[MACE-MPA-0 (machine-learned potential)] Cu3AsSeS3 [Aem2]: aggregate shear-wave velocity V_S = 2.136 km/s, Debye temperature from elastic wave velocities = 265.6 K